r²SCAN gives PtMgO$_3$ (space group R3c, rhombohedral) a highest phonon frequency of 679 cm-1, a highest longitudinal phonon frequency at gamma of 679 cm-1, a mean phonon frequency of 406 cm-1, a Debye temperature of the mean phonon frequency of 779 K, a widest phonon gap of 66 cm-1 and a zero point energy of 75.6 meV/atom.

r²SCAN+SOC predicts that MgSrBaP$_2$ (space group Cmc2$_1$, orthorhombic) has a undoped Seebeck coefficient (a, 900 K) of -310 μV/K, a undoped Seebeck coefficient (b, 900 K) of -350 μV/K and a undoped Seebeck coefficient (c, 900 K) of -514 μV/K.

r²SCAN predicts that ZnSiAsP (space group Cc) (at 300 K) has a lattice thermal conductivity (a) of 22 W/(m K), a lattice thermal conductivity (b) of 21 W/(m K) and a lattice thermal conductivity (c) of 24 W/(m K).

r²SCAN gives K$_2$CdCr$_2$O$_8$·2H$_2$O (space group P$\bar{1}$, triclinic) a mean on site force constant (K) of 42 N/m, a mean on site force constant (Cd) of 142 N/m, a mean on site force constant (Cr) of 1005 N/m, a mean on site force constant (O) of 316 N/m and a mean on site force constant (H) of 245 N/m.

r²SCAN+rVV10 predicts that Ba2AgSb (space group Fm-3m) has a highest phonon frequency of 123 cm-1, a highest longitudinal phonon frequency at gamma of 123 cm-1, a mean phonon frequency of 70 cm-1, a Debye temperature of the mean phonon frequency of 134 K, a widest phonon gap of 0 cm-1 and a zero point energy of 13.0 meV/atom.

r²SCAN+rVV10 predicts that Ba2AgAlS4 (space group P21/c) has a mean on site force constant (Ag) of 52 N/m, a mean on site force constant (Ba) of 71 N/m, a mean on site force constant (Al) of 203 N/m and a mean on site force constant (S) of 110 N/m.

r²SCAN+rVV10 predicts that AlGaZnTeSe$_3$ (space group P1, triclinic) (calculated at 300 K) has a frequency below which heat is carried in 100 nm grains (50%) of 49 cm-1 and a frequency below which heat is carried in 100 nm grains (90%) of 97 cm-1.

r²SCAN+U and HSE06 gives BaMn(CO3)F2 (space group P63/m) a strongest infrared line of 1461 cm-1, a strongest infrared line's intensity of 2765 km/mol, a total infrared intensity of 4235 km/mol and a highest polar longitudinal frequency of 1543 cm-1.

r²SCAN+SOC predicts that n-type conduction in cesium hexafluoroantimonate (CsSbF$_6$) (space group R$\bar{3}$, rhombohedral) has a Seebeck coefficient at 900 K (doping 1e+18 per cm³) of -618 μV/K, a Seebeck coefficient at 900 K (doping 1e+19 per cm³) of -421 μV/K, a Seebeck coefficient at 900 K (doping 1e+20 per cm³) of -229 μV/K and a Seebeck coefficient at 900 K (doping 1e+21 per cm³) of -74 μV/K.

r²SCAN gives CuLi$_2$Sb (space group F$\bar{4}$3m, cubic) a largest longitudinal e of 0.71 C/m², a largest longitudinal d of 5.4 pC/N, a largest shear d of 9.4 pC/N, a size of hydrostatic d of 0.0 pC/N, a largest longitudinal g of 27.0 mV m/N and a largest thickness coupling k2 of 1.7 %.

r²SCAN predicts that ZnCdO$_2$ (space group P$\bar{4}$m2, tetragonal) (remark: signs depend on the cell's orientation) has a piezoelectric stress coefficient (e15) of -1.04 C/m² and a piezoelectric stress coefficient (e31) of -0.76 C/m².

r²SCAN gives Ru$_3$ScC (space group Pm$\bar{3}$m, cubic) (remark: without LO-TO splitting) a highest zone-center phonon frequency of 518 cm-1.